Formula; Symmetry; System; Theory; Formation energy per atom [eV/atom]
cubic Mg6Ni7Be16; Fm-3m; -; r2SCAN; -0.20
orthorhombic BaMn3O4; Pmn21; -; r²SCAN+U; -2.17
orthorhombic MnCoAs; Pnma; -; PBE; -0.24
tetragonal Sr2Gd3Mg4; I4/mmm; -; PBE; -0.07
monoclinic CuNiO2; C2/m; -; r²SCAN+U; -0.98
double perovskite Sr2FeIrO6; C2/m; -; HSE06; -1.93
tetragonal Hf2Ge; I4/mcm; -; r2SCAN; -0.72
Cs2HfSe3; Cmcm; no spin; PBE; -1.39
orthorhombic Ca2LaFe3O8; Pmc21; -; r²SCAN+U; -2.60
tetragonal CeIr4Al4; P4/nmm; -; r2SCAN; -1.01
cubic K3SbTe3; P213; -; HSEsol; -0.86
trigonal PrMg3Bi4; P-3m1; -; r2SCAN; -0.45